the thallium mercury gold chloride Tl2HgAuCl6 (C2/m) was studied in r²SCAN+rVV10, where its modulus of the Au atomic spin moment with SO coupling equals 0.38 Bohr magnetons.
RbUOCl4 (C2/m) was studied in r²SCAN+rVV10, where its modulus of the U atomic spin moment with SO coupling equals 0.84 Bohr magnetons.
Sc3HfIn4 intermetallic (Pmma) was studied in DFT-r2SCAN, where its modulus of the Sc atomic spin moment with SO coupling equals 0.44 Bohr magnetons, its modulus of the Hf atomic spin moment with SO coupling equals 0.54 Bohr magnetons and its net spin moment with SOC equals 2.49 μB per formula unit.
VAuGa intermetallic (P2_1/m) was studied in DFT-r2SCAN, where its modulus of the V atomic spin moment with SO coupling equals 1.57 Bohr magnetons.
Within r²SCAN+rVV10, the thallium scandium vanadium selenide Tl3Sc2VSe6 (C2/m) is found to have a modulus of the V atomic spin moment with SO coupling of 1.91 Bohr magnetons and a net spin moment with SOC of 2.04 μB per formula unit.
Ta2VMn intermetallic (P4/mmm) was studied in DFT-r2SCAN, where its modulus of the V atomic spin moment with SO coupling equals 0.93 Bohr magnetons.
VFeSb (F-43m) was studied in DFT-r2SCAN, where its modulus of the V atomic spin moment with SO coupling equals 1.55 Bohr magnetons and its modulus of the Fe atomic spin moment with SO coupling equals 1.81 Bohr magnetons.
the potassium uranium zirconium selenide K4U3ZrSe8 (R-3m) was studied in r²SCAN+rVV10, where its modulus of the U atomic spin moment with SO coupling equals 2.47 Bohr magnetons and its modulus of the Zr atomic spin moment with SO coupling equals 0.60 Bohr magnetons.
the lithium thallium ruthenium chloride LiTl2RuCl6 (P-3m1) was studied in r²SCAN+rVV10, where its modulus of the Ru atomic spin moment with SO coupling equals 0.71 Bohr magnetons.
Within DFT-r2SCAN, Ca2Y3Sn4 (P21/c) is found to have a modulus of the Y atomic spin moment with SO coupling of 0.12 Bohr magnetons and a net spin moment with SOC of 0.95 μB per formula unit.
Within DFT-r2SCAN, AcCoGeH (P4/nmm) is found to have a modulus of the Co atomic spin moment with SO coupling of 1.19 Bohr magnetons.
KPa2S5 (Immm) was studied in r²SCAN+rVV10, where its modulus of the Pa atomic spin moment with SO coupling equals 0.40 Bohr magnetons and its net spin moment with SOC equals 0.91 μB per formula unit.
Within DFT-r2SCAN, NbFeCoIr (Pmmm) is found to have a modulus of the Nb atomic spin moment with SO coupling of 0.42 Bohr magnetons, a modulus of the Fe atomic spin moment with SO coupling of 2.53 Bohr magnetons, a modulus of the Co atomic spin moment with SO coupling of 1.02 Bohr magnetons and a net spin moment with SOC of 2.78 μB per formula unit.
Within DFT-r2SCAN, the strontium rhodium tin oxide Sr2RhSnO6 (P2_1/c) is found to have a modulus of the Rh atomic spin moment with SO coupling of 0.47 Bohr magnetons.
Within DFT-r2SCAN, the vanadium tungsten germanide V2WGe6 (C222) is found to have a modulus of the V atomic spin moment with SO coupling of 0.82 Bohr magnetons.
Within r²SCAN+U, CoSn(SO4)2 (P-1) is found to have a modulus of the Co atomic spin moment with SO coupling of 2.62 Bohr magnetons.
the rubidium thallium vanadium fluoride RbTl2VF6 (P2_1/c) was studied in r²SCAN+U, where its modulus of the V atomic spin moment with SO coupling equals 1.53 Bohr magnetons and its net spin moment with SOC equals 2.00 μB per formula unit.
KPuTeSe (R3m) was studied in r²SCAN+rVV10, where its modulus of the Pu atomic spin moment with SO coupling equals 4.68 Bohr magnetons and its net spin moment with SOC equals 4.86 μB per formula unit.
Na3La2PuSe6 (C2/m) was studied in r²SCAN+rVV10, where its modulus of the Pu atomic spin moment with SO coupling equals 4.65 Bohr magnetons and its net spin moment with SOC equals 4.86 μB per formula unit.
Within DFT-r2SCAN, the scandium vanadium telluride Sc6VTe2 (P-62m) is found to have a modulus of the V atomic spin moment with SO coupling of 1.85 Bohr magnetons.
the hafnium manganese germanide HfMnGe (P-62m) was studied in DFT-r2SCAN, where its modulus of the Hf atomic spin moment with SO coupling equals 0.30 Bohr magnetons, its modulus of the Mn atomic spin moment with SO coupling equals 3.34 Bohr magnetons and its net spin moment with SOC equals 2.82 μB per formula unit.
the thallium lead neptunium bromide TlPbNpBr6 (Cc) was studied in r²SCAN+rVV10, where its modulus of the Np atomic spin moment with SO coupling equals 3.63 Bohr magnetons.
Within DFT-r2SCAN, La2FeSn2 intermetallic (C2/m) is found to have a modulus of the Fe atomic spin moment with SO coupling of 2.98 Bohr magnetons.
USbS (P4/nmm) was studied in DFT-r2SCAN, where its modulus of the U atomic spin moment with SO coupling equals 2.38 Bohr magnetons and its net spin moment with SOC equals 2.68 μB per formula unit.
Within r²SCAN+U, AgPuCl6 (R-3) is found to have a modulus of the Pu atomic spin moment with SO coupling of 3.28 Bohr magnetons.
Within DFT-r2SCAN, NiPt6Ga (P4/mmm) is found to have a modulus of the Ni atomic spin moment with SO coupling of 1.17 Bohr magnetons.
Within r²SCAN+U, the cadmium nickel plutonium oxide CdNiPuO6 (C2/c) is found to have a modulus of the Ni atomic spin moment with SO coupling of 0.99 Bohr magnetons, a modulus of the Pu atomic spin moment with SO coupling of 1.13 Bohr magnetons and a modulus of the O atomic spin moment with SO coupling of 0.10 Bohr magnetons.
Within r²SCAN+U, the cobalt protactinium oxide Co2PaO6 (P-31m) is found to have a modulus of the Co atomic spin moment with SO coupling of 0.29 Bohr magnetons.
Within DFT-r2SCAN, the rubidium neptunium oxide Rb2NpO4 (I4/mmm) is found to have a modulus of the Np atomic spin moment with SO coupling of 0.89 Bohr magnetons.
LiNpO2(PO4) (P-1) was studied in r²SCAN+U, where its modulus of the Np atomic spin moment with SO coupling equals 0.73 Bohr magnetons and its net spin moment with SOC equals 0.93 μB per formula unit.
Within r²SCAN+U+rVV10, the lead mercury manganese chloride PbHgMnCl6 (P-31c) is found to have a modulus of the Mn atomic spin moment with SO coupling of 4.49 Bohr magnetons.
Within r²SCAN+U, the zinc chromium tantalum oxide Zn2CrTa2O8 (P-1) is found to have a modulus of the Cr atomic spin moment with SO coupling of 3.07 Bohr magnetons.